DFT results

crystal	symmetry	case	theory	remark	result
Ag$_2$CdGeS$_4$	No. 111	temperature: 900, bands: hse06, carriers: holes, doping: 19	r²SCAN's bands fitted to HSE06's (with spin-orbit coupling)	-	E$_g$ used (HSE06+SOC) 1.43 eV
Nb5BeSi2	I4/mcm	-	DFT-r2SCAN	-	shear modulus G 124 GPa; Young's modulus 304 GPa
Be$_{15}$Cr$_2$O$_{18}$	No. 162	-	r²SCAN+U	the magnetic order is undecided	maximum on-site magnetic moment 2.49 Bohr magnetons; magnetization 0.00 T; min(E$_{non}$-FM) − E$_{FM}$ -137 meV per magnetic atom
Ni$_2$BeSi$_2$	No. 164	-	DFT-PBEsol	-	volume per atom 11 Å^3/atom